Bi1 Ca2 F1 in P2_1/c, no. 14 | r2SCAN+SOC (remark: doubtful: it includes the strain energy of another functional's geometry) | ΔH_f: -2.23 eV per atom
Al4 O7 Sr1 in C2/c, no. 15, In atom occupying a Sr lattice site, sublattice concentration 1/4 | DFT (r2SCAN) | unit-cell edge length a: 13.01 Å | length of lattice vector b: 9.007 Å | lattice parameter c: 5.533 Å | ⟨d_NN⟩ (dopant site, 7-fold coordination): 2.616 Å | volume change per atom: -0.875 %